At the r2SCAN level, LaPd4Ga8 (space group I4/mmm, tetragonal) shows a La-5d N(E_F) per eV per La atom of 0.59, a La-4f N(E_F) per eV per La atom of 0.077, a Pd-4d N(E_F) per eV per Pd atom of 0.25, a Ga-4s N(E_F) per eV per Ga atom of 0.064 and a Ga-4p N(E_F) per eV per Ga atom of 0.20. According to r2SCAN, Pd2PtCu4 (space group Immm, orthorhombic) has a Pd-4d N(E_F) per eV per Pd atom of 0.41, a Pt-5d N(E_F) per eV per Pt atom of 0.40 and a Cu-3d N(E_F) per eV per Cu atom of 0.13. At the r2SCAN level, LaRhAl3 (space group I4mm, tetragonal) shows a La-5d N(E_F) per eV per La atom of 0.86, a La-4f N(E_F) per eV per La atom of 0.090, a Rh-4d N(E_F) per eV per Rh atom of 0.54 and an Al-3p N(E_F) per eV per Al atom of 0.41. According to r2SCAN, La3N2Cl (space group P63/mmc) has a La-5d N(E_F) per eV per La atom of 0.60, a La-4f N(E_F) per eV per La atom of 0.14, a N-2p N(E_F) per eV per N atom of 0.061 and a Cl-3p N(E_F) per eV per Cl atom of 0.026. At the r²SCAN+rVV10 level, La2YBi3 (space group P-3m1, trigonal) shows a La-5d N(E_F) per eV per La atom of 0.11, a La-4f N(E_F) per eV per La atom of 0.027, an Y-4d N(E_F) per eV per Y atom of 0.091, a Bi-6s N(E_F) per eV per Bi atom of 0.00 and a Bi-6p N(E_F) per eV per Bi atom of 0.073. According to r2SCAN, La2Y2Ru (space group C2/m, monoclinic) has a La-5d N(E_F) per eV per La atom of 0.94, a La-4f N(E_F) per eV per La atom of 0.097, an Y-4d N(E_F) per eV per Y atom of 0.87 and a Ru-4d N(E_F) per eV per Ru atom of 0.22. At the r2SCAN level, Ag8Ga3 (space group C2/m) shows an Ag-4d N(E_F) per eV per Ag atom of 0.048, a Ga-4s N(E_F) per eV per Ga atom of 0.11 and a Ga-4p N(E_F) per eV per Ga atom of 0.42. At the r2SCAN level, SrMg4Au2 (space group P42/mnm, tetragonal) shows a Sr-4d N(E_F) per eV per Sr atom of 0.70 and an Au-5d N(E_F) per eV per Au atom of 0.039. According to r2SCAN, Y6In2O (space group Fm-3m) has an Y-4d N(E_F) per eV per Y atom of 0.91, an In-5s N(E_F) per eV per In atom of 0.004, an In-5p N(E_F) per eV per In atom of 0.14 and an O-2p N(E_F) per eV per O atom of 0.086. At the r2SCAN level, NiPdCu2 (space group Pmmn) shows a Ni-3d N(E_F) per eV per Ni atom of 1.06, a Pd-4d N(E_F) per eV per Pd atom of 0.31 and a Cu-3d N(E_F) per eV per Cu atom of 0.17. According to r2SCAN, ZrCu4Ge2 (space group P42/mnm, tetragonal) has a Zr-4d N(E_F) per eV per Zr atom of 1.08, a Cu-3d N(E_F) per eV per Cu atom of 0.11, a Ge-4s N(E_F) per eV per Ge atom of 0.032 and a Ge-4p N(E_F) per eV per Ge atom of 0.25. According to r2SCAN, V2MoB6 (space group P6/mmm, hexagonal) has a V-3d N(E_F) per eV per V atom of 0.98, a Mo-4d N(E_F) per eV per Mo atom of 0.67 and a B-2p N(E_F) per eV per B atom of 0.088. At the r2SCAN level, TaV2Rh (space group Ama2, orthorhombic) shows a Ta-5d N(E_F) per eV per Ta atom of 0.30, a V-3d N(E_F) per eV per V atom of 0.64 and a Rh-4d N(E_F) per eV per Rh atom of 0.26. According to r2SCAN, Sr2SiN2 (space group Cmce, orthorhombic) has a Sr-4d N(E_F) per eV per Sr atom of 0.034, a Si-3p N(E_F) per eV per Si atom of 0.072 and a N-2p N(E_F) per eV per N atom of 0.036. According to r2SCAN, SrZnAl (space group Pnma, orthorhombic) has a Sr-4d N(E_F) per eV per Sr atom of 0.67, a Zn-3d N(E_F) per eV per Zn atom of 0.013 and an Al-3p N(E_F) per eV per Al atom of 0.84. At the r2SCAN level, LaSc4S6 (space group Cmcm, orthorhombic) shows a La-5d N(E_F) per eV per La atom of 0.16, a La-4f N(E_F) per eV per La atom of 0.094, a Sc-3d N(E_F) per eV per Sc atom of 0.79 and a S-3p N(E_F) per eV per S atom of 0.049. At the r2SCAN level, SrMg10Zn2 (space group Fmmm, orthorhombic) shows a Sr-4d N(E_F) per eV per Sr atom of 1.04 and a Zn-3d N(E_F) per eV per Zn atom of 0.004. At the r2SCAN level, La3Ni3Ir (space group Cmcm, orthorhombic) shows a La-5d N(E_F) per eV per La atom of 0.58, a La-4f N(E_F) per eV per La atom of 0.056, a Ni-3d N(E_F) per eV per Ni atom of 0.54 and an Ir-5d N(E_F) per eV per Ir atom of 0.63. According to r2SCAN, SrMgGaAl2 (space group Imm2, orthorhombic) has a Sr-4d N(E_F) per eV per Sr atom of 0.32, a Ga-4s N(E_F) per eV per Ga atom of 0.018, a Ga-4p N(E_F) per eV per Ga atom of 0.30 and an Al-3p N(E_F) per eV per Al atom of 0.22. According to r2SCAN, Hf3Zr3CoAl2 (space group P-62m, hexagonal) has a Hf-5d N(E_F) per eV per Hf atom of 1.01, a Zr-4d N(E_F) per eV per Zr atom of 1.41, a Co-3d N(E_F) per eV per Co atom of 0.69 and an Al-3p N(E_F) per eV per Al atom of 0.41. At the r2SCAN level, LiPt2 (space group Fd-3m, cubic) shows a Pt-5d N(E_F) per eV per Pt atom of 0.44. At the r2SCAN level, VNi9Zn2 (space group P4/mmm, tetragonal) shows a V-3d N(E_F) per eV per V atom of 0.56, a Ni-3d N(E_F) per eV per Ni atom of 0.57 and a Zn-3d N(E_F) per eV per Zn atom of 0.015. According to r2SCAN, CeCu2Sn2 (space group P4/nmm, tetragonal) has a Ce-5d N(E_F) per eV per Ce atom of 0.53, a Ce-4f N(E_F) per eV per Ce atom of 0.62, a Cu-3d N(E_F) per eV per Cu atom of 0.11, a Sn-5s N(E_F) per eV per Sn atom of 0.048 and a Sn-5p N(E_F) per eV per Sn atom of 0.35. According to r2SCAN, Hf3NbV8 (space group R3m, rhombohedral) has a Hf-5d N(E_F) per eV per Hf atom of 1.50, a Nb-4d N(E_F) per eV per Nb atom of 0.93 and a V-3d N(E_F) per eV per V atom of 1.35.